Computed values

We ran r2SCAN+rVV10 on W$_2$V$_2$STe$_7$ (space group No. 156) (+1% isotropic strain within the (0001) plane) and found that its electronic DOS in a window of about ±0.4 eV centered on the Fermi energy is 0.229 states/eV per atom, its DOS spin polarization near E$_F$ is 12.27 %, its highest spin moment of any atom is 1.199 μB, its strain energy E$_s$ is 2.219 meV/atom and its average of the two in-plane principal stresses (tension taken as positive) is 1.451 GPa. We ran r2SCAN+rVV10 on LaSiBi$_2$ (space group No. 123) and found that its E$_{form}$ is -0.34 eV per atom. When B$_4$BiAsSb$_2$ (space group No. 38) (+0.8% isotropic strain within the (001) plane) is calculated with evGW0@r2SCAN, the calculated E$_g$ is 0.99 eV. When Ni$_2$CoCuIn$_2$ (space group No. 156) is calculated with DFT (PBEsol), the net magnetization is 0.13 μB per atom. We ran SCAN on Mg$_3$PbSe$_2$Te$_2$ (space group No. 42) and found that its calculated E$_g$^dir is 2.112 eV. When PbBi$_2$O$_6$ (space group No. 162) is calculated with PET-OMat-S (machine-learned potential), the compression modulus is 74 GPa. When GaAl4N2P3 (space group I-4m2) is calculated with hybrid DFT (HSE06), the unit-cell parameter a is 3.578 Å, the lattice parameter c is 24.54 Å, the mass density is 3.156 g/cc, the mean NN distance is 2.120 Å, the minimum first-shell distance around N is 2.001 Å and the largest N–ligand distance in the first coordination shell is 2.006 Å. We ran MACE-MPA-0 (machine-learned potential) on L12 FePt3 (space group Pm-3m) (-0.8% uniaxial strain along [111]) (remark: not the ground state) and found that its strain energy E$_s$ is 0.949 meV/atom and its uniaxial stress (+ tensile, − compressive) is -2.548 GPa. We ran DFT (PBEsol) on Zr$_2$Sn (space group No. 194) (remark: without LO-TO splitting) and found that its highest optical phonon frequency at Γ is 223 cm-1. When Sn$_2$N$_2$Se (space group No. 194) is calculated with DFT (PBEsol), the electronic DOS in a window of about ±0.2 eV centered on the Fermi energy is 0.209 states/eV per atom. We ran mBJ on ordered Sn$_{0.75}$Ge$_{0.25}$O$_2$ (space group No. 47) (+0.5% isotropic strain within the (010) plane) and found that its electron effective mass is 0.26 m0. We ran hybrid DFT (HSE06) on Sr3PbSn2O9 (space group P-3m1) and found that its E$_{form}$ is -2.06 eV per atom. When Mg$_3$MoN$_4$ (space group No. 31) (+1.5% (010) biaxial strain, out-of-plane dimension fixed) is calculated with MS-B86bl (remark: doubtful), the directionally averaged hole effective mass (harmonic mean) is 1.764 m0. When HfNbSe$_2$Te$_2$ (space group No. 12) (+1% isotropic strain within the (100) plane) is calculated with rev-vdW-DF2, the volume is 26.0 Å³/atom. We ran PBEsol+SOC on NbCoNiAl (space group F-43m) (-0.5% biaxial strain in the (001) plane) and found that its electronic DOS in a window of about ±0.2 eV centered on the Fermi energy is 1.010 states/eV per atom, its highest spin moment of any atom is 0.453 μB and its maximum absolute site-resolved orbital moment m$_{orb}$ is 0.023 μB. We ran DFT (PBEsol) on Li$_2$RhGa (space group No. 216) (-2.4% isotropic strain within the (001) plane) and found that its mass density is 5.983 g/cc, its mean NN distance is 2.564 Å, its minimum first-shell distance around Li is 2.564 Å, its largest Li–ligand distance in the first coordination shell is 2.564 Å and its lattice strain Δd/d$_0$ of the (001) planes is 3.458 %. When InNbP$_2$O$_8$ (space group No. 12) (external pressure of 3 GPa) is calculated with hybrid DFT (HSE06), the calculated E$_g$^dir is 2.528 eV and the median energy of optical transitions is 8.281 eV. We ran DFT (r2SCAN) on Y4CoCuPd (space group P2/m) and found that its electronic DOS in a window of about ±0.4 eV centered on the Fermi energy is 0.715 states/eV per atom, its arithmetic mean of the Voigt and Reuss shear moduli is 27.46 GPa, its polycrystalline Young's modulus (Hill) is 72.74 GPa, its polycrystalline Poisson's ratio ν (Hill average) is 0.325, its isotropic aggregate V$_P$ is 4.152 km/s and its shear sound speed (polycrystalline) is 2.116 km/s. We ran MACE-MPA-0 (machine-learned potential) on PtPd2Te3Se3 (space group P3m1) and found that its E$_{form}$ is -0.35 eV per atom. When PbSi$_5$Ge$_6$ (space group No. 156) (external pressure of 1.5 GPa) is calculated with HISS+SOC, the electronic DOS in a window of about ±0.4 eV centered on the Fermi energy is 0.107 states/eV per atom. We ran r2SCAN+SOC on WCu$_2$Al (space group No. 123) and found that its calculated E$_g$ is 0.00 eV. We ran hybrid DFT (HSE06) on Cu$_2$ZrTe$_3$ (space group No. 44) and found that its E$_{form}$ is -0.46 eV per atom. We ran DFT (PBEsol) on LaB$_4$C$_4$ (space group No. 187) and found that its E$_{form}$ is -0.07 eV per atom. We ran DFT (r2SCAN) on Sc$_2$FeGa$_4$Sn$_2$ (space group No. 139) (+1.5% isotropic strain within the (001) plane) and found that its unit-cell parameter a is 4.285 Å, its lattice parameter c is 18.89 Å, its mass density is 6.341 g/cc, its mean NN distance is 2.662 Å, its minimum first-shell distance around Ga is 2.477 Å and its largest Ga–ligand distance in the first coordination shell is 3.037 Å. When C$_{12}$H$_{16}$HgN$_2$S$_8$ (space group No. 12) is calculated with r2SCAN+D3(BJ), the volume is 13.6 Å³/atom. We ran rVV10 on Mo$_5$Cr (space group No. 12) and found that its electronic DOS in a window of about ±0.2 eV centered on the Fermi energy is 0.653 states/eV per atom. When CoRh (space group No. 62) is calculated with DFT (PBEsol), the lowest ω$_{opt}$(Γ) (< 0 if imaginary) is 126.2 cm-1. We ran r2SCAN+D3(BJ) on magnesium indium sulfide (space group No. 186) (ε_[1$\bar{1}$00] = -0.5%, uniaxial) and found that its strain energy E$_s$ is 0.112 meV/atom and its uniaxial stress (+ tensile, − compressive) is -0.298 GPa. When AgY3As2Te2 (space group P-4m2) is calculated with optPBE-vdW, the volume is 32.2 Å³/atom. When SrLaPSe (space group No. 160) is calculated with RPA@r2SCAN, the E$_{form}$ is -1.96 eV per atom. We ran DFT (r2SCAN) on HfZrNbN$_2$ (space group No. 160) and found that its volume is 13.5 Å³/atom. When Mn$_3$Co$_5$ (space group No. 25) (+3% isotropic strain within the (001) plane) is calculated with PBEsol+DMFT, the largest persistent d-electron local moment in the paramagnet is 0.936 μB, the max. instantaneous d moment is 2.306 μB and the quasi-particle mass in units of the bare band mass is 1.814.